DFT results

Crystal & Space group & System & Method & Result \\
\hline
perovskite potassium trifluoronickelate & - & - & PBE & atomic volume 13.3 Å³ per atom \\
Cs2LuAgI6 & Fm-3m & - & PBEsol & atomic volume 40.9 Å³ per atom \\
GaAl2Sb2As & P3m1 & - & PBE & bulk modulus K 52 GPa \\
Ge3Si & P63mc & -2.4% biaxial strain in the (0001) plane, other dimensions held & HSEsol & calculated E$_{gap}$ 0.75 eV \\